| formula | symmetry | theory | calculated least direct gap with spin-orbit coupling [eV] |
|---|---|---|---|
| TlScSnTe3 | P21/m | r²SCAN+rVV10 | 0.54 |